RPBE gives an O vacancy near the interface of SiO₂ on Si₀.₇₅Ge₀.₂₅(001) at the in-plane lattice constant of Si (2.0 Å into the amorphous SiO2 from interface 1, total charge 0, reaction: Si-Si + HCl → Si-Cl + H-Si) (remark: one path at one site in one model; may include a change elsewhere in the stack; not checked against measurements) a forward reaction barrier of 1.02 eV, a reverse barrier of 1.89 eV and an energy difference between final and initial states, E_f − E_i of -0.87 eV. RPBE gives a missing oxygen atom near the interface of o-Hf₀.₅Zr₀.₅O₂(100) on a-Al₂O₃ (2.3 Å into the amorphous Al2O3 from interface 1, total charge 0, reaction: the O vacancy + H2 → 2 H on its cations) (remark: one path at one site in one model; not checked against measurements) a forward reaction barrier of 0.85 eV, a reverse barrier of 1.93 eV and an energy difference between final and initial states, E_f − E_i of -1.08 eV. RPBE gives a normal Si-O bond in the near-interface region of SiO₂ on Si-strained Si₀.₅Ge₀.₅(001) (0.6 Å into the Si0.5Ge0.5 from interface 1, total charge 0, reaction: Si-O + HF → Si-F + H-O) (remark: one path at one site in one model; not checked against measurements) a forward reaction barrier of 0.93 eV, a reverse barrier of 0.32 eV and an energy difference between final and initial states, E_f − E_i of 0.61 eV. r2SCAN+rVV10 gives an O vacancy near the interface of HfO2/SiO2 on Si0.5Ge0.5(001) strained to Si (1.1 Å into the amorphous SiO2 from interface 1, the upper (001) face of Si0.5Ge0.5 against SiO2, total charge 0, reaction: Si-Si + H2O → Si-OH + H-Si) (remark: one path at one site in one model; may include a change elsewhere in the stack; not checked against measurements) a forward reaction barrier of 0.49 eV, a reverse barrier of 2.62 eV and an energy difference between final and initial states, E_f − E_i of -2.13 eV. HISS gives a threefold-coordinated N with a dangling bond (bonded to two Si and one Ga) near Si₃N₄/Al₀.₂₅Ga₀.₇₅N interfaces on polar Al₀.₂₅Ga₀.₇₅N faces (1.5 Å into the amorphous Si3N4 from interface 1, the metal face, (0001), of Al0.25Ga0.75N against Si3N4, total charge 0, reaction: N-H → bare N + H on a nearby anion) (remark: one path at one site in one model; not checked against measurements) a forward reaction barrier of 0.47 eV, a reverse barrier of 0.37 eV and an energy difference between final and initial states, E_f − E_i of 0.11 eV. RPBE predicts that a Ge DB (Ge_2Si back-bonded) near SiO₂/relaxed Si₀.₂₅Ge₀.₇₅(001) (0.5 Å into the Si0.25Ge0.75 from interface 2, total charge 0, reaction: Ge-H → bare Ge + H on a nearby anion) (remark: one path at one site in one model; the same calculation in HSE06 missed its lab check) has a forward reaction barrier of 2.25 eV, a reverse barrier of 0.47 eV and an energy difference between final and initial states, E_f − E_i of 1.78 eV. HSE predicts that an N vacancy near the interface of pseudomorphic Al0.25Ga0.75N on GaN(0001) (4.2 Å into the GaN from interface 1, the Ga face, (0001), of GaN against Al0.25Ga0.75N, total charge +1, reaction: the N vacancy + H2 → 2 H on its cations) (remark: one path at one site in one model; not checked against measurements) has a forward reaction barrier of 0.18 eV, a reverse barrier of 1.92 eV and an energy difference between final and initial states, E_f − E_i of -1.74 eV. r2SCAN+rVV10 predicts that an O vacancy near the interface of SiO2 on the polar faces of 4H-SiC (model 4) (3.3 Å into the amorphous SiO2 from interface 1, the Si face, (0001), of 4H-SiC against SiO2, total charge 0, reaction: Si-Si + a free H atom → Si• + H-Si, or a bridge of H) (remark: one path at one site in one model; may include a change elsewhere in the stack; a doubtful saddle; no saddle lies above both ends; not checked against measurements) has a forward reaction barrier of 0.00 eV and a reverse barrier of 2.16 eV. HSE predicts that a regular Si-O bond near the o-Hf₀.₅Zr₀.₅O₂(100)/a-SiO₂ interface (0.1 Å into the amorphous SiO2 from interface 2, total charge 0, reaction: among the atoms of Si-O + H2, a step that breaks Si-O and H-H and forms Zr-O, Si-H and O-H) (remark: one path at one site in one model; a more direct path may be much lower; not checked against measurements) has a forward reaction barrier of 2.67 eV and a reverse barrier of 0.84 eV. r²SCAN predicts that an As DB (backed by 2 Ga) near the Al₂O₃/GaAs(001) interface (As-terminated GaAs) (0.7 Å into the GaAs from interface 1, the upper As-terminated (001) face of GaAs against Al2O3, total charge 0, reaction: among the atoms of As-H + HF, a step that breaks As-H and F-H and forms As-As and H-H) (remark: one path at one site in one model; a more direct path may be much lower; the start was held apart, and is no minimum; a doubtful saddle; no saddle lies above both ends; not checked against measurements) has a forward reaction barrier of 0.00 eV. r2SCAN+rVV10 gives a near-interface Ga dangling bond with three N back-bonds at HfO₂/GaN(0001) (0.7 Å into the GaN from interface 1, the Ga face, (0001), of GaN against HfO2, total charge 0, reaction: Ga-H + H′2 → Ga-H′ + HH′) (remark: one path at one site in one model; not checked against measurements) a forward reaction barrier of 1.52 eV, a reverse barrier of 1.52 eV and an energy difference between final and initial states, E_f − E_i of 0.00 eV. HSE gives a Si dangling bond (backed by two O and one Si) near the interface of SiO2 on Si(110) (1.4 Å into the amorphous SiO2 from interface 1, total charge 0, reaction: Si-H + HCl → Si-Cl + H2) (remark: one path at one site in one model; not checked against measurements) a forward reaction barrier of 1.34 eV. RPBE predicts that a regular bond between Si and O near the interface of HfO₂/SiO₂/Si(110) (1.0 Å into the amorphous SiO2 from interface 1, the upper (110) face of Si against SiO2, total charge 0, reaction: among the atoms of Si-O + HF, a step that breaks O-H and F-H and forms O-H, Si-F, O-Hf and Si-F) (remark: one path at one site in one model; a more direct path may be much lower; not checked against measurements) has a forward reaction barrier of 0.87 eV and a reverse barrier of 0.40 eV. HSE gives an unbroken Si-O bond near the Si₄O₅N₂-on-Si(001) interface (1.4 Å into the amorphous Si4O5N2 from interface 1, total charge 0, reaction: among the atoms of Si-O + HF, a step that breaks F-H and forms Si-F and O-H) (remark: one path at one site in one model; a more direct path may be much lower; not checked against measurements) a forward reaction barrier of 1.82 eV and a reverse barrier of 1.23 eV. HISS gives a threefold-coordinated N with a dangling bond (bonded to two Al and one Ga) near SiO₂/Al₀.₂₅Ga₀.₇₅N interfaces on polar Al₀.₂₅Ga₀.₇₅N faces (0.8 Å into the Al0.25Ga0.75N from interface 2, the N face, (000-1), of Al0.25Ga0.75N against SiO2, total charge 0, reaction: N-H + H′2 → N-H′ + HH′) (remark: one path at one site in one model; not checked against measurements) a forward reaction barrier of 1.76 eV, a reverse barrier of 1.76 eV and an energy difference between final and initial states, E_f − E_i of 0.00 eV. r²SCAN gives an As dangling bond backed by one As atom, one Ga atom and one In atom near the Al₂O₃ interface with the As-terminated (001) face of In₀.₅Ga₀.₅As (1.4 Å into the In0.5Ga0.5As from interface 2, the lower As-terminated (001) face of In0.5Ga0.5As against Al2O3, total charge 0, reaction: As-H + H′2 → As-H′ + HH′) (remark: one path at one site in one model; an end point may not be fully relaxed; more than one step, with one saddle converged; the path dips below its start; not checked against measurements) a forward reaction barrier of 0.78 eV. r²SCAN predicts that a regular Hf-O bond near the interface of HfO₂-covered Si(001) (1.7 Å into the amorphous HfO2 from interface 1, the upper (001) face of Si against HfO2, total charge 0, reaction: among the atoms of Hf-O + HF, a step that breaks Si-O, O-Hf, O-H and Hf-F and forms Si-F, O-H and O-Hf) (remark: one path at one site in one model; a more direct path may be much lower; an end point may not be fully relaxed; not checked against measurements) has a forward reaction barrier of 2.43 eV and a reverse barrier of 0.94 eV. HISS predicts that a V_O defect in the vicinity of the interface between a-Al₂O₃ and the (112̄0) surface of ZnO (3.8 Å into the ZnO from interface 1, total charge +2, reaction: H in the O vacancy + H on a nearby anion → the vacancy + H2) (remark: one path at one site in one model; not checked against measurements) has a forward reaction barrier of 2.22 eV, a reverse barrier of 0.62 eV and an energy difference between final and initial states, E_f − E_i of 1.61 eV. HSE predicts that an O vacancy close to the interface between Al₂O₃ and 4H-SiC(0001) (0.8 Å into the amorphous Al2O3 from interface 1, the Si face, (0001), of 4H-SiC against Al2O3, total charge +2, reaction: H in the O vacancy + H on a nearby anion → the vacancy + H2) (remark: one path at one site in one model; not checked against measurements) has a forward reaction barrier of 0.83 eV, a reverse barrier of 0.36 eV and an energy difference between final and initial states, E_f − E_i of 0.47 eV. RPBE predicts that an O dangling bond backed by a single Si near the interface of amorphous SiO₂ deposited on monolayer MoS₂ (1.6 Å into the amorphous SiO2 from interface 1, total charge 0, reaction: O-H + H′2 → O-H′ + HH′) (remark: one path at one site in one model; the same calculation in HSE06 missed its lab check) has a forward reaction barrier of 2.07 eV, a reverse barrier of 2.07 eV and an energy difference between final and initial states, E_f − E_i of 0.00 eV. HISS gives V_O near the a-HfO₂/1L-WS₂ interface (3.2 Å into the amorphous HfO2 from interface 1, total charge 0, reaction: among the atoms of the O vacancy + H2, a step that breaks Hf-H and forms Hf-H) (remark: one path at one site in one model; a more direct path may be much lower; the start was held apart, and is no minimum; a doubtful saddle; no saddle lies above both ends; not checked against measurements) a forward reaction barrier of 0.00 eV. r²SCAN gives a regular O atom near the interface of amorphous SiO2 on rutile SnO2(101) (3.7 Å into the amorphous SiO2 from interface 1, total charge +1, reaction: O-H → H on another O, sought towards the channel's middle) (remark: one path at one site in one model; a higher saddle may be missing; the reactants have a lower arrangement; not checked against measurements) a forward reaction barrier of 0.56 eV. r²SCAN predicts that a regular near-interface Ge–Ge bond in GeO₂/Ge(001) model 2 (0.0 Å into the Ge from interface 1, total charge 0, reaction: Ge-Ge + HF → Ge-F + H-Ge) (remark: one path at one site in one model; may include a change elsewhere in the stack; not checked against measurements) has a forward reaction barrier of 1.83 eV. HISS gives a V_O defect in the vicinity of the interface between a-Al₂O₃ and the (001) surface of SnO (1.7 Å into the amorphous Al2O3 from interface 1, total charge 0, reaction: the O vacancy + H2 → 2 H on its cations) (remark: one path at one site in one model; not checked against measurements) a forward reaction barrier of 0.98 eV, a reverse barrier of 1.88 eV and an energy difference between final and initial states, E_f − E_i of -0.91 eV. HISS gives a single O vacancy in the near-interface region of an amorphous SiO₂/(2̄01)-oriented β-Ga₂O₃ structure (1.7 Å into the β-Ga2O3 from interface 1, total charge +2, reaction: H in the O vacancy + H on a nearby anion → the vacancy + H2) (remark: one path at one site in one model; the reactants have a lower arrangement; not checked against measurements) a forward reaction barrier of 1.14 eV and an energy difference between final and initial states, E_f − E_i of 0.52 eV. HISS gives a normal Hf–O bond near the HfO₂/InP interface on the In-terminated (001) face (3.0 Å into the amorphous HfO2 from interface 1, the upper cation-terminated (001) face of InP against HfO2, total charge 0, reaction: Hf-O + H2 → Hf-H + H-O) (remark: one path at one site in one model; the bonds that change differ from those named; may include a change elsewhere in the stack; not checked against measurements) a forward reaction barrier of 0.59 eV, a reverse barrier of 0.75 eV and an energy difference between final and initial states, E_f − E_i of -0.16 eV. HISS gives a threefold-coordinated In atom (two As neighbors, one O neighbor, one dangling bond) near the Al₂O₃/In-terminated InAs(001) interface (0.7 Å into the InAs from interface 2, the lower cation-terminated (001) face of InAs against Al2O3, total charge 0, reaction: among the atoms of In• + HF, a step that breaks In-As and F-H and forms In-O, In-H and Al-F) (remark: one path at one site in one model; a more direct path may be much lower; not checked against measurements) a forward reaction barrier of 0.24 eV. HSE gives an N dangling bond (backed by three Si) near the interface of Si3N4 on Si(111) (5.2 Å into the amorphous Si3N4 from interface 1, total charge 0, reaction: N-H + H′2 → N-H′ + HH′) (remark: one path at one site in one model; more than one step, with one saddle converged; not checked against measurements) a forward reaction barrier of 1.58 eV and a reverse barrier of 1.58 eV. HSE predicts that a Ge dangling bond (backed by two Ge and one O) near the interface of Al2O3 on Ge(001) (0.9 Å into the Ge from interface 1, the upper (001) face of Ge against Al2O3, total charge -1, reaction: Ge-H + H in a bond of the channel → bare Ge + H2) (remark: one path at one site in one model; the reactants have a lower arrangement; not checked against measurements) has a forward reaction barrier of 0.57 eV and an energy difference between final and initial states, E_f − E_i of -1.03 eV. r²SCAN predicts that a Ge dangling bond (backed by three Ge) near the interface of HfO2 on Ge(001) (0.6 Å into the Ge from interface 1, the upper (001) face of Ge against HfO2, total charge +1, reaction: Ge-H + H on an anion → bare Ge + H2) (remark: one path at one site in one model; an end point may not be fully relaxed; more than one step, with one saddle converged; not checked against measurements) has a forward reaction barrier of 2.25 eV. HISS predicts that O vacancy in the vicinity of the a-InGaZnO₄/a-SiO₂ interface (0.8 Å into the amorphous InGaZnO4 from interface 1, total charge +2, reaction: among the atoms of H in the O vacancy + H on a nearby anion, a step that breaks Zn-O, Zn-O, O-H and Si-H and forms Ga-O, Zn-O, Zn-O, O-H and Si-H) (remark: one path at one site in one model; a more direct path may be much lower; may include a change elsewhere in the stack; only one step of a longer route, starting from an intermediate; the reactants have a lower arrangement; not checked against measurements) has a forward reaction barrier of 1.19 eV. RPBE gives oxygen vacancy near the Al₂SiO₅/GaN(0001) interface (1.1 Å into the amorphous Al2SiO5 from interface 2, the N face, (000-1), of GaN against Al2SiO5, total charge 0, reaction: among the atoms of the O vacancy + H2, a step that breaks Al-Si and H-H and forms Al-H, Al-H, Al-H, O-Si and Si-H) (remark: one path at one site in one model; a more direct path may be much lower; not checked against measurements) a forward reaction barrier of 1.68 eV and a reverse barrier of 1.76 eV.